| Crystal | Space group | Theory | Remark | Magnetic moment per atom [μ_B/atom] |
|---|---|---|---|---|
| ThBi | Pm-3m, cubic | r2SCAN | the magnetic order is undecided | 0.39 |
| K<sub>2</sub>In<sub>2</sub>Te<sub>3</sub> | C2/m, monoclinic | r2SCAN+rVV10 | - | 0.00 |
| Al5Sb3Te3 | Cm | r2SCAN+rVV10 | - | 0.00 |
| Y3Ni3Si | Cmcm | r2SCAN | - | 0.00 |
| Ag6SiO4(SO4) | I41/amd | r2SCAN | - | 0.00 |
| Ag<sub>2</sub>CdGeSe<sub>4</sub> | Pc, monoclinic | r2SCAN+rVV10 | - | 0.00 |
| ScGa(PO<sub>4</sub>)<sub>2</sub> | Pmc2<sub>1</sub>, orthorhombic | r2SCAN+U | - | 0.00 |
| alpha-silver gallium oxide | R-3m, rhombohedral | r2SCAN+U | - | 0.00 |
| Fe7Ni5 | P4/mmm | r2SCAN | - | 1.92 |
| BaCaNb<sub>4</sub>N<sub>8</sub> | P-31m, trigonal | r2SCAN | - | 0.00 |
| Li24PbMn3Cl32 | I4/mmm | r2SCAN+U | the magnetic order is undecided | 0.08 |
| MgCd24Be7Se32 | P-43m | r2SCAN+rVV10 | - | 0.00 |
| BaPd<sub>2</sub>PbAs | I4/mmm, tetragonal | r2SCAN | - | 0.00 |
| ScZr<sub>3</sub> | Pm-3m, cubic | r2SCAN | - | 0.00 |
| La<sub>3</sub>FeO<sub>6</sub> | Cmc2<sub>1</sub>, orthorhombic | r2SCAN | - | 0.50 |
| cobalt metasilicate orthopyroxene | - | HSE06 | - | 0.00 |